Calculated properties

r2SCAN meta-GGA gives erbium on the magnesium site (Er_{Mg}) in MgO (q = +1) a nearest-neighbor Er–O distance (6 O atoms) of 2.17 Å and a k_stretch(Er–O) for the 6 nearest O atoms of 6.4 eV/Å².

HSE06 hybrid DFT gives an Er atom occupying an In lattice site in ZnInGaO4 (R3m) (ordered cell, neutral defect) (remark: its small supercell probably lowers the symmetry) a nearest-neighbor Er–O distance (3 O atoms) of 2.23 Å, a k_stretch(Er–O) for the 3 nearest O atoms of 4.4 eV/Å², an Er–O distance (4th to 6th nearest O atoms) of 2.26 Å and a k_stretch(Er–O) for the 4th–6th nearest O of 2.9 eV/Å².